B2GP-PLYP-D3(BJ)//ωB97X-D3(BJ) gives the gas-phase dissociative ionization e⁻ + GeCl(NMe2) → GeCl⁺ + NMe2 + 2 e⁻ (remark: not checked against measurements) a thermochemical onset at 0 K of 10.75 eV.
ωB97X-D3(BJ) gives gaseous Mo(NMe2)⁻ (quintet, anion of: (dimethylamido)molybdenum) a distance between the molybdenum and nitrogen atoms of 2.018 Å.
DFT (LDA) predicts that Lu/Ta co-substituted Pca2₁ ZrO₂ (Lu on 12.5% of cation sites, Ta on 12.5% of cation sites) (stress-free, one quasi-random Zr24Lu4Ta4O64 cell, single domain, axis 1 the long one and 3 along the polarization as counted from fluorite) (remark: not checked against measurements) has a C44 of 85 GPa, a C55 of 91 GPa and a C66 of 129 GPa.
r²SCAN+rVV10 gives the band of the Si-H stretch of SiH bonded to two Si and Sn (one mode per cell) at the reacting site after the step SiH4(g) → SiH3* + H* (at the two atoms of one dimer (bare Si and bare Sn)) on pristine Si(001)(2×1) (2.4 nm² cell) (remark: the product may have lower forms) a mean length of the bonds involved in the stretch of 1.492 Å and a Cartesian IFC between the bonded atoms in the bond direction of 16.2 eV/Å².
r²SCAN+rVV10 gives a freestanding (001)-oriented HfO₂ thin film 6 cation layers thick, cut from the ferroelectric orthorhombic Pca2_1 phase (polar axis c, 1×2 cell, with 2 × (OH⁻ added on the positive face and H⁺ added on the negative face), doped with 1 La for Hf and 1 interstitial H per 52 Å² cell, dopants in the outermost cation layer at the polarization's negative face) (remark: not checked against measurements; sensitive to the arrangement of H; the k-mesh can miss a band edge) an ionization energy (IE) of the surface toward which the polarization points of 6.88 eV, an ionisation potential at the negatively polarised face of 5.32 eV, a χ (P⁺ surface) of 2.66 eV, a depth of the conduction band minimum below the vacuum level of the negative polar face of 1.11 eV and a calculated band gap (counting any surface states) of 4.22 eV.
DFT-r2SCAN gives a Ga atom (bonded to 5 O; 3.50 Å from the defect) at interstitial H (charge -1; as H on metal; nearest metals Zn at 1.6 Å, In at 2.1 Å, Zn at 2.1 Å, Ga at 3.0 Å and In at 3.2 Å) in InGaZnO₄ in a low-density amorphous state at 4.75 g/cm³ (remark: such values missed their lab check; a learned potential made the glass; usually not the lowest form at this charge) a ⁷¹Ga quadrupole coupling C_Q (eQV_zz/h) of 4.7 MHz and an EFG asymmetry parameter η of 0.47.
scalar-relativistic PBE0 gives a two-atom system of uncharged Cr and Tl in free space (lowest electronic state found, relative to the separate atoms) (remark: not checked against measurements; lacks spin-orbit coupling, which matters here) an E_int at R = 1 Å of 181.2 eV, an E_int at R = 1.1 Å of 120.2 eV, an E_int at R = 1.2 Å of 81.47 eV, an E_int at R = 1.3 Å of 54.98 eV, an E_int at R = 1.4 Å of 37.24 eV and an E_int at R = 1.5 Å of 25.12 eV.
transition-state theory on optB88-vdW//r²SCAN+rVV10 gives the reaction [C2H3O2]* + MoO2Cl2 → Cl* + [C2H3O2]MoO2Cl* at a full inhibitor layer of acetic acid (bound by AcOH → C2H3O2* + ½ H2; 6.7 per nm²) on bare Cu(111) slab (1.48 nm² cell, gas at 10 Pa) (remark: not checked against measurements; from a constrained structure, not a true saddle; the top may be a constrained point on the way into the layer; with estimated vibrations) a lg(k/s⁻¹) for the reaction starting from the adsorbed state, 400 °C of 8.0.